Computed values

P43212 ZnP2(001) on Ia-3 Sc2O3(100) by r2SCAN+rVV10 with HSE06 band edges -> E$_{v}$(film) - E$_{v}$(substrate) 1.83 eV, E$_{c}$(film) - E$_{c}$(substrate) -1.73 eV
CsCl-type TbZn(110) on rhombohedral bismuth selenide (0001) by r2SCAN+rVV10 -> minimum interfacial distance 2.54 angstrom, interface dipole Δ -1.05 eV